Nb2SeS (space group Pmm2) / RPA@r²SCAN / ΔE_mix vs. P-6m2 NbS and P-6m2 NbSe: -9.380 meV per atom
hexagonal NbRuSi (space group P-6m2, #187), ε_biax = +1% in the (10-10) plane / HSE06 (remark: without LO-TO splitting) / ω_max(Γ): 372 cm^-1